First-principles data

α-cristobalite SiO2(101) with 4.9 single silanols per nm², I atom (in HHfI2O; bonded to Hf; one of 2 alike) of the adsorbed product of the step O-HfI3* + H2O → O-HfI2(OH)* + HI (earlier: HfI4 binds at O-H and loses I as HI), coverage 0.61 per nm² | r2SCAN+rVV10 (remark: the product may have lower forms) | r(I-Hf) 2.72 Å | height relative to the topmost heavy atom of the surface before adsorption 3.2 Å